DFT results

When Sc3Ir on amorphous HfO2 is calculated with DFT-r2SCAN (remark: a learned potential made the glass; this method failed a lab check: effective work function on HfO₂), the effective workfunction Φ$_{eff}$ is 3.38 eV. We ran DFT-r2SCAN on Mo$_3$Pt in contact with a-SiO$_2$ (remark: a learned potential made the glass) and found that its effective workfunction Φ$_{eff}$ is 4.29 eV, its workfunction of the detached gate metal is 4.25 eV and its unrelaxed work of adhesion is 1.33 J/m². We ran DFT-r2SCAN on Nb$_3$Ni in contact with a-SiO$_2$ (remark: a learned potential made the glass) and found that its effective workfunction Φ$_{eff}$ is 3.98 eV, its workfunction of the detached gate metal is 4.06 eV and its unrelaxed work of adhesion is 1.69 J/m². When Ag$_3$Ir in contact with a-SiO$_2$ is calculated with DFT-r2SCAN (remark: a learned potential made the glass), the effective workfunction Φ$_{eff}$ is 3.98 eV, the workfunction of the detached gate metal is 4.17 eV and the unrelaxed work of adhesion is 0.185 J/m².